TiPtCu2 in P21/m, no. 11 | r2SCAN meta-GGA | crystallographic density D_x: 11.13 g cm⁻³ | energy relative to competing phases: 70 meV per atom | E_coh: 4.98 eV per atom | electronic DOS g(E_F): 0.77 per eV per atom
MnCo2Al3 in P-3m1, no. 164 | r2SCAN meta-GGA | volume: 12.3 Å^3/atom
MnMoTeO6 in P21212, no. 18 | r2SCAN meta-GGA | G: 30 GPa | E: 76 GPa
YBiCoO6 in Pbcn, no. 60 | r2SCAN+U+rVV10 | heat of formation: -1.82 eV per atom
Ni2Pd3Cu2Au in P-4m2, no. 115 | r2SCAN meta-GGA | crystallographic density D_x: 11.78 g cm⁻³ | energy relative to competing phases: 62 meV per atom | E_coh: 4.13 eV per atom | electronic DOS g(E_F): 0.71 per eV per atom
CuSnP in P4/nmm, no. 129 | r2SCAN+rVV10 | heat of formation: 0.09 eV per atom
Y2Si in Pnma, no. 62 | r2SCAN meta-GGA | heat of formation: -0.64 eV per atom
CuZnCoFeS4 in I-4 | r2SCAN+rVV10 | volume: 18.2 Å^3/atom
Y3ScSi3 in Cmcm | r2SCAN meta-GGA | volume: 22.2 Å^3/atom
NiW2O7 in P-1, no. 2 | r2SCAN+U+rVV10 | heat of formation: -2.03 eV per atom
CrAl4C4 in P21/m, no. 11 | DFT (PBEsol) | heat of formation: 0.09 eV per atom
VMo2C2 in R-3m | DFT (PBEsol) | heat of formation: -0.28 eV per atom
NiOsO4 in I41md, no. 109 | r2SCAN+U | maximum on-site magnetic moment: 1.57 μ_B | magnetization: 0.01 T | magnitude of the spin polarization at the Fermi level: 21 %
MgTe (magnesium telluride) in P6422, no. 181, (10-12) surface plane | r2SCAN+rVV10 | ionization energy: 5.42 eV
InGe14As in F-43m, no. 216 | r2SCAN meta-GGA | G: 40 GPa | E: 100 GPa
Ti3VC4 in Cmmm, no. 65 | r2SCAN meta-GGA | heat of formation: -0.87 eV per atom
ZrMo3N in P4/mmm, no. 123 | r2SCAN meta-GGA | crystallographic density D_x: 8.91 g cm⁻³ | energy relative to competing phases: 185 meV per atom | E_coh: 6.07 eV per atom | electronic DOS g(E_F): 0.65 per eV per atom
BaSrIn4 in P-6m2 | r2SCAN meta-GGA | total magnetic moment per atom: 0.00 μB per atom
CoMn2S3 in Cc, no. 9 | r2SCAN+rVV10 | volume: 19.9 Å^3/atom
CuPdO2 in Pmna, no. 53 | r2SCAN+U+rVV10 | crystallographic density D_x: 7.31 g cm⁻³ | energy relative to competing phases: -36 meV per atom
K5Ba4Ru2Nb8O30 in P4/m, no. 83 | r2SCAN meta-GGA | heat of formation: -2.73 eV per atom
Be2SiON2 in Cmc21, no. 36 | AFQMC on cohesion (against r2SCAN) | auxiliary-field quantum Monte Carlo correction to the cohesive energy: -0.03 eV per atom
WCrTc2 in Fm-3m | r2SCAN meta-GGA | G: 125 GPa
Ba3Sn3Bi4 in Cmmm, no. 65 | r2SCAN meta-GGA | total magnetic moment per atom: 0.00 μB per atom
CsBiTe2 in R-3m, no. 166 | r2SCAN+rVV10 | crystallographic density D_x: 6.14 g cm⁻³ | energy relative to competing phases: -25 meV per atom | E_coh: 2.83 eV per atom
(10-12)-oriented ZrTi2C3 surface in P-3m1, no. 164 | r2SCAN meta-GGA | work function φ: 4.35 eV
GaRuO4 in I41md, no. 109 | r2SCAN meta-GGA | crystallographic density D_x: 6.30 g cm⁻³ | energy relative to competing phases: 4 meV per atom | E_coh: 4.88 eV per atom
Ta2VO6 in P42/mnm | spin-polarised G₀W₀@HSE06 (with PBEsol+U's spin-orbit coupling added) | CBM spin splitting (G0W0+SOC, HSE06 starting point): 0.00 eV | E_g (HSE06+G0W0+SOC): 1.47 eV | HSE06+G0W0+SOC energy of the lowest empty d level relative to the conduction band minimum: 0.00 eV
In2Ta2O5 in Immm, no. 71 | r2SCAN meta-GGA | heat of formation: -2.17 eV per atom
RePdP2 in P21/m | r2SCAN+rVV10 | heat of formation: -0.39 eV per atom
(210)-oriented Sc2FeRh surface in Fm-3m, no. 225 | r2SCAN meta-GGA | work function φ: 3.21 eV
Mo2B2O9 in Pm, no. 6 | derived from the RPA on formation and cohesion (on r2SCAN's orbitals) | ΔE_f per O atom (RPA): -3.04 eV